Simulation summary

(010)-oriented monoclinic Ba<sub>3</sub>NF<sub>3</sub> surface (P2<sub>1</sub>/m, no. 11), 6.0-Å-thick slab
functional: DFT-r2SCAN
ionization potential (IP): 3.10 eV

(100)-oriented tetragonal Ba<sub>2</sub>MgS<sub>2</sub>I<sub>2</sub> surface (I4/mmm, no. 139), 9.9-Å-thick slab
functional: vdW-DF3-opt1
ionization potential (IP): 5.22 eV

Hf2Ti2SnS10, sheet
functional: TM
ionization potential (IP): 6.41 eV

InSb<sub>2</sub>S<sub>4</sub>F, substitutional Ge on the Sb site (Ge<sub>Sb</sub>) (5-fold site) in a sheet, 1 in every 8 substituted
functional: r2SCAN+D3(BJ)-ATM
remark: doubtful
ionization potential (IP): 5.66 eV